Computed values

compound & symmetry & case & functional & result \\
\hline
SiC & P63mc, No. 186 & Si primary knock-on atom (PKA), one simulation of a 67.5 eV primary knock-on atom with 4 bonds to carbon on one of the crystallographically distinct 4H sites, supercell of 192 atoms at 0 K, launched in the [-0.2 -0.8 1 0.35] direction, 54° from head-on to a bonded atom, along a line missing the silicon atom 4.3 Å ahead by 0.7 Å & r2SCAN molecular dynamics & kinetic energy of the struck atom (at 36.25 fs) 0.04 eV; kinetic energy of the struck atom (at 55.51 fs) 0.19 eV; kinetic energy of the struck atom (at 82.53 fs) 2.55 eV; kinetic energy of the struck atom (at 123.26 fs) 0.00 eV; kinetic energy of the struck atom (at 184.46 fs) 0.10 eV; kinetic energy of the struck atom (at 276.29 fs) 0.13 eV \\
Si & Fd-3m, No. 227 & Si primary knock-on atom (PKA), single 22.6 eV recoil along [-1 0.19 0] in a 144-atom cell at 0 K, 4-fold Si coordination, launched 47° from the vector to a bonded neighbour, initial line of flight passing 1.5 Å from the Si atom 4.3 Å ahead & r2SCAN molecular dynamics & kinetic energy of the struck atom (at 36.92 fs) 5.08 eV; kinetic energy of the struck atom (at 56.41 fs) 0.21 eV; kinetic energy of the struck atom (at 82.99 fs) 0.15 eV \\
Si3N4 & - & N primary knock-on atom (PKA), β-Si3N4, 182-atom supercell, T = 0 K, single 46.9 eV recoil event, site not on a 3-fold axis, coordinated by 3 Si, initial velocity ≈3° from directly toward one bonded atom, 3° from the vector to a bonded atom and 90° from [0001], Si lying 1.7 Å along and 0.1 Å off the recoil line & r2SCAN molecular dynamics & kinetic energy of the struck atom (at 26.1 fs) 2.97 eV; kinetic energy of the struck atom (at 38.65 fs) 0.39 eV; kinetic energy of the struck atom (at 59.4 fs) 1.25 eV; kinetic energy of the struck atom (at 86.71 fs) 0.14 eV; kinetic energy of the struck atom (at 129.64 fs) 4.70 eV; kinetic energy of the struck atom (at 195.66 fs) 0.59 eV \\